Computed values

Zn2Ge3O8 in C2/m, temperature: 300; Boltzmann equation in the hybrid HSE06; mean lattice thermal conductivity at 300 K by the Boltzmann equation in HSE06: 13.79 W/(m K); lattice thermal conductivity in its worst direction at 300 K by the Boltzmann equation in HSE06: 10.73 W/(m K); ratio of the best direction's lattice thermal conductivity to the worst's at 300 K by the Boltzmann equation in HSE06: 1.58; mean width of the phonons, as a share of their frequency, at 300 K by the Boltzmann equation in HSE06: 1.75 %; share of the lattice thermal conductivity that is tunnelling between modes at 300 K by the Boltzmann equation in HSE06: 2.67 %